Within DFT-PBEsol, Ni3Al4 (C2/m) is found to have an atomic volume of 14.1 Å3/atom.